[HSE06] monoclinic ZrO2 (space group P21/c), interstitial C, net spin 1 μB at charge -1 and 0 μB at charge -2, in a metastable form at charge -2 (remark: one charge is never the lowest (negative U); such barriers missed their lab check, and real ones can be far lower): height of the crossing point above the initial-state minimum in the configuration coordinate diagram, electron capture at q = -1 = 0.05 eV, Marcus-theory energy barrier to electron capture, initial charge -1 = 0.04 eV
[RPBE on r2SCAN geometries] aluminium arsenide (AlAs) (space group F4̄3m), knocked-on aluminum atom, PKA bonded to 4 As, 144-atom supercell, T = 0 K, recoil about 3° off [111] and 3° from the direction to a bonded neighbor, impact parameter 0.1 Å with the As atom 2.5 Å ahead, single trajectory at a PKA energy of 24.8 eV (remark: not checked against measurements): E_stored (relaxed defect configuration) = 9.98 eV
[rev-vdW-DF2] clean iridium (111) surface, ordered monolayer of the alkyne C20H38 (R-C≡CH → RCC* + ½ H2, R = octadecyl), 3.93 × 10¹⁴ molecules/cm², 1 per cell (remark: this kind of calculation missed its lab check; such tilts were far too large): chain tilt angle from the surface normal = 47 deg
[HSE06] magnesium aluminium oxide spinel, Rh on the Mg site, Δμi = 0 for all elements, relative to the elemental phases (remark: a hybrid suits this metal reservoir poorly; not checked against measurements): formation energy E_f of the defect with charge -1 for a Fermi level at the top of the valence band = 11.56 eV, formation energy E_f of the defect with charge -3 for a Fermi level at the top of the valence band = 24.97 eV
[LDA on PBEsol geometries] TiSi2 (space group Cmcm), randomly placed interstitial O atoms, 3.0 per 100 lattice sites, begun on the site that a later DFT search found: energy change per interstitial atom on starting instead at the ML-potential-chosen site = 0.18 eV
[r2SCAN ΔSCF on r2SCAN+rVV10 geometries] bare Co(0001) surface, C atom (in C5MoO5; bonded to O and Mo, and to 3 Co of the surface) of the adsorbed product of the step Mo(CO)6 → Mo(CO)5* + CO*, adsorption density 1.19 nm⁻² (remark: its lab check passed, but had no case like this; the product may have lower forms): EB(C 1s) (EF = 0, calibrated to one experimental line) = 285.20 eV
[r2SCAN] zinc telluride (ZnTe) (space group F4̄3m), mode I cleavage on (111), fracture surfaces ending in Zn and Te layers respectively, originally 2.65 Å apart (remark: on a k-mesh that may miss the band edges): computed band gap at a rigid opening of 0.15 Å = 1.70 eV, computed band gap at a rigid opening of 0.3 Å = 1.56 eV, computed band gap at a rigid opening of 0.45 Å = 1.36 eV, computed band gap at a rigid opening of 0.6 Å = 1.14 eV, computed band gap at a rigid opening of 0.68 Å = 1.01 eV, computed band gap at a rigid opening of 0.8 Å = 0.82 eV
[PBEsol ΔSCF on r2SCAN+rVV10 geometries] hydroxylated monoclinic HfO2(-111), with 2.3 terminal OH and 2.3 bridging OH per nm², surface O atom (bonded to H and Hf, and to Sn of the adsorbate; 0.1 Å above the adsorbate-free surface's top heavy atom) beside intact adsorbed Sn(NMe2)4, coverage 0.76 per nm² (remark: its lab check passed, but had no case like this; at best metastable, as a reacted form is lower): binding energy Eb of the oxygen 1s level with respect to the vacuum level of the surface without adsorbates (calibrated to one measured line) = 536.54 eV, O 1s core-level shift with respect to the substrate line = 1.20 eV
[BEEF-vdW on rescaled rev-vdW-DF2 geometries] inward migration of N at the Si-terminated t-WSi₂(112) surface, 9.7 nitrogen adatoms per square nanometer (8 per cell), all left on the surface but the most weakly bound, which moves from its best surface site to its best buried site no deeper than 2.15 Å (remark: not checked against measurements; the layer reconstructs the surface, and other reconstructions may be lower; metastable, as a structure with one of the layer's atoms under the surface lies lower; the highest saddle may be that of a move along the surface): overall activation barrier Ea (not ZPE-corrected) = 1.37 eV
[r2SCAN] amorphous oxide with a metal composition of In:Ga:Zn = 2:3:1, O atom (bonded to 2 Ga and 1 Zn; 3.61 Å from the defect) at an O vacancy holding two H (charge +2; as one H on metal and a hydroxyl; the missing O was bonded to 2 In and 2 Ga; nearest metals Ga at 1.9 Å, Ga at 2.4 Å, In at 2.5 Å, In at 3.0 Å and In at 3.4 Å) (remark: not checked against measurements; a learned potential made the glass; without the cell's charged background, about 0.2 eV higher per unit of positive charge; with the core hole its sign may differ): initial-state contribution to the O 1s binding energy shift from the average over O atoms in the defect-free film = 0.09 eV, initial-state O 1s core-level shift (CLS) from the same atom's binding energy in the pristine structure = 0.23 eV
[r2SCAN with semicore states] amorphous oxide with a metal composition of In:Ga:Zn = 1:2:1, O atom (bonded to 1 In, 2 Ga and 1 Zn at 1.94 to 2.10 Å) (the lower in coupling of 2 such), sample 8, generated by quenching, no defect introduced (remark: such values missed their lab check; a learned potential made the glass): ¹⁷O quadrupole coupling C_Q (eQV_zz/h) = -2.47 MHz
[HSE06] N replacing O near the interface of an amorphous HfO₂ layer on amorphous In₃GaZn₂O₈, d = 0.5 Å from interface 1 into a-In₃GaZn₂O₈, first shell 1 Ga / 1 Hf / 1 Zn (remark: one site in one model): total spin moment in charge state +1 = 0.00 μ_B, shortest bond length of the N atom, to O, charge state +1 = 1.474 Å, IAO atomic charge of N for the defect in charge state +1 = -0.71 e
[r2SCAN+rVV10] NiF₂(110) slab, reaction Ni* + F* + SiI4(g) → NiI* + SiFI3(g) at a top Ni atom (originally bonded to 5 F), 1.20 nm² supercell (remark: not checked against measurements): reaction energy of ligand uptake = -0.99 eV
[r2SCAN+rVV10] β-Si₃N₄(0001) (6.0 OH/nm², 6.0 NH/nm²), N atom (in C12H33N4Zr; bonded to 2 C and Zr; one of 3 alike) of reacted Zr(NEtMe)4 (turned into C12H33N4Zr (with H from the slab, on O)), adsorption density 0.67 nm⁻² (remark: the surface is metastable, as it has a lower form; other products may be lower): smallest bonded N–C distance = 1.44 Å, maximum N–C bond length = 1.45 Å, internuclear distance of the nitrogen-zirconium bond = 2.04 Å, height above the topmost non-hydrogen atom of the adsorbate-free surface = 2.5 Å
[RPBE] adsorbed W monomer on a pseudomorphic Cu double layer on Ru(0001) (remark: the same calculation in r2SCAN+rVV10 missed its lab check on metal adatoms; the adatom is metastable, as it's lower once it enters or rearranges the surface; it's partly embedded in the top layer; functionals disagree on its spin; the added element's arrangement is assumed): energy change on adsorbing an isolated atom on the surface (negative if bound) = -2.759 eV
[PBEsol ΔSCF on r2SCAN geometries] gallium mononitride (GaN), In on the Ga site next to a N vacancy, charge +3, atom: In with 3 N at 2.05 to 2.07 Å, part of the defect (remark: such values missed their lab check, which had only other elements; less sure, as charge may have moved towards the hole): In 3d XPS chemical shift vs. In on the Ga site (q = 0) = 1.81 eV
[r2SCAN] amorphous InZnO_x (In/Zn = 5/1), In atom (bonded to 5 O; 3.34 Å from the defect) at an O vacancy holding two H (charge +2; as one H on metal and a hydroxyl; the missing O was bonded to 3 In; nearest metals In at 2.0 Å, In at 2.3 Å, In at 2.7 Å, Zn at 2.8 Å and In at 3.5 Å) (remark: not checked against measurements; a learned potential made the glass; without the cell's charged background, about 0.2 eV higher per unit of positive charge; with the core hole its sign may differ): initial-state contribution to the In 1s binding energy shift from the average over In atoms in the defect-free film = -0.07 eV, initial-state In 1s core-level shift (CLS) from the same atom's binding energy in the pristine structure = 0.15 eV
[HSE06] MgZnO₂ (space group Pmc2₁), interstitial K, chemically ordered alloy, elemental reservoirs (Δμi = 0 for all species) (remark: a lower state may be missing; not checked against measurements): formation energy ΔEf with the Fermi level at the center of the bandgap = 2.59 eV, lowest-formation-energy charge state at midgap = 1 e, formation energy E_f of the defect with charge +1 for a Fermi level at the top of the valence band = 0.66 eV
[DLPNO-CCSD(T)/CBS//B3LYP-D4 plus ωB97M-V/SMD solvation with no outer waters] reaction [TiO(H₂O)₅]²⁺ + C₂H₅NO₂ ⇌ [Ti(C₂H₄NO₂)(OH)(H₂O)₃]²⁺ + 2 H₂O in aqueous solution, ligand, in any protonation state: acetohydroxamate (remark: not checked against measurements, and ωB97M-V/SMD's mean absolute error on binding constants is 9.3 log units): log K at 25 °C = -2.8
[PBEsol on r2SCAN+rVV10 geometries] wurtzite-phase Al₀.₆₇Sc₀.₃₃N (0001) layer between two grounded Ti-terminated TiN (111) contacts, 8 cation planes thick, ordered alloy with zigzag chains of the rarer cation, rock-salt TiN strained to fit the film, single domain, with 1/3 O added for each outermost cation at its top interface, polarized away from the top interface (remark: the same calculation in HSE06 missed its lab check; the electrode is strained by up to 5.6%; an interface reacted; sensitive to spin; carriers spilled into the film in r2SCAN+rVV10, so barriers and fields reflect a pinned band edge, not the interface): electron barrier height for polarization directed away from the interface = -0.30 eV, Φn (P pointing toward the interface) = 1.56 eV, φBp at the interface where P points from the electrode into the film = 3.25 eV, hole barrier height for polarization directed toward the interface = 1.40 eV
[RPBE//rev-vdW-DF2] Al(C₂H₅) on the Al-terminated (101̄1) surface of Ni₂Al₃ (remark: the same calculation in rev-vdW-DF2 missed its lab check): formation energy relative to Al(s), CH₄(g) and H₂(g) = 1.05 eV
[r2SCAN] amorphous oxide with a metal composition of In:Ga:Zn = 3:2:1, Zn atom (bonded to 5 O; 2.98 Å from the defect) at an O vacancy (charge +2; the missing O was bonded to 2 In, 1 Ga and 1 Zn; nearest metals In at 2.4 Å, In at 2.5 Å, Ga at 2.6 Å, Zn at 2.9 Å and Zn at 3.0 Å) (remark: not checked against measurements; a learned potential made the glass; without the cell's charged background, about 0.2 eV higher per unit of positive charge; with the core hole its sign may differ): initial-state contribution to the Zn 1s binding energy shift from the average over Zn atoms in the defect-free film = -0.06 eV, initial-state Zn 1s core-level shift (CLS) from the same atom's binding energy in the pristine structure = -0.07 eV
[RPBE//rev-vdW-DF2] HCHO* → HCO* + H* on Mo(110), 1.1 C6H5CH3 per nm² precoverage, supercell area of 1.75 nm²: activation energy from the adsorbed reactant = 0.41 eV, reverse reaction barrier with respect to separately adsorbed products = 0.84 eV
[r2SCAN] amorphous InGaO_x (In/Ga = 1/2), O atom (of a hydroxyl; neighbours Ga at 1.92 Å (which has 5 O), In at 2.10 Å (5 O); H at 0.971 Å; 0.97 Å from the defect) at interstitial H (charge +1; as a hydroxyl; nearest metals Ga at 2.4 Å, In at 2.6 Å, Ga at 3.1 Å, Ga at 3.2 Å and In at 3.2 Å) (remark: such values missed their lab check; a learned potential made the glass; includes a lasting rearrangement of the glass): ¹⁷O quadrupole coupling C_Q (eQV_zz/h) = 7.86 MHz, ηQ = 0.51